Computed values

| Compound | Space group | System | Theory | Remark | Result | experimental value |
|---|---|---|---|---|---|---|
| trigonal Ga5AlP4As2 | P3m1, #156 | neutral vacancy on the gallium sublattice (V_Ga) (site 2 of 5), supercell of 36 atoms | WC | - | calculated gap between filled and empty levels 0.000 eV | - |
| hexagonal HgS | P63mc, #186 | (10-10) face, thickness t = 7.4 Å | DFT-HSE06 | - | ionization potential 6.13 eV | HgS (phase not stated): ionisation energy 5.9 eV (photoelectric threshold) |
| trigonal Ti2WMoS8 | P3m1, #156 | sulfur-site arsenic (As_S) (site 5 of 8), 1 out of 24 | PBE+D3(BJ) | - | substitution energy 2.08 eV | - |
| Bi | - | (0001) surface slab, ~8 Å thick | DFT-PBE | doubtful | work function 4.15 eV | - |